With r²SCAN, we obtain for the Σ3 (112)[1-10] symmetric tilt grain boundary in CsCl-type RuAl a nearest-neighbor Al-Al distance (shortest) of 2.72 angstrom, a minimum Al-Ru internuclear distance of 2.53 angstrom and a nearest-neighbor Ru-Ru distance (shortest) of 2.51 angstrom. Calculations on the Σ13 (111) twist grain boundary in fcc Al with r²SCAN yield a nearest-neighbor Al-Al distance (shortest) of 2.65 angstrom. Calculations on the Σ75 (7-51)[11-2] symmetric tilt grain boundary in CsCl-type IrAl with r²SCAN yield a nearest-neighbor Al-Al distance (shortest) of 2.72 angstrom, a minimum Al-Ir internuclear distance of 2.36 angstrom and a nearest-neighbor Ir-Ir distance (shortest) of 2.50 angstrom. Calculations on the Σ21 (4-21)[11-2] symmetric tilt grain boundary in CsCl-type NiAl with r²SCAN yield a nearest-neighbor Al-Al distance (shortest) of 2.67 angstrom, a minimum Al-Ni internuclear distance of 2.25 angstrom and a nearest-neighbor Ni-Ni distance (shortest) of 2.40 angstrom.